Simulation summary

Q: What does HSE06 give for a B_Al-V_Al pair in AlN (charge 0, spin 3/2, about C1 symmetry, nucleus: Al with 4 N at 1.86 to 1.91 Å, 5.28 Å from the atom with the most spin) (remark: the isotropic part lacks core polarization)?
A: The isotropic hyperfine parameter a for ²⁷Al is -8.66 MHz and the axial hyperfine coupling constant b of ²⁷Al with A∥ = a + 2b is 0.30 MHz.

Task: estimate the DD-PBE0 on HSE06 geometries result for a C_O-N_O pair in alpha-Al2O3 (R-3c) (charge 0, spin 1/2, about C1 symmetry, nucleus: Al with 5 O at 1.86 to 2.02 Å and 1 C at 1.94 Å, 1.94 Å from the atom with the most spin) (remark: the isotropic part lacks core polarization).
Answer: isotropic hyperfine parameter a for ²⁷Al -30.5 MHz and axial hyperfine coupling constant b of ²⁷Al with A∥ = a + 2b 1.58 MHz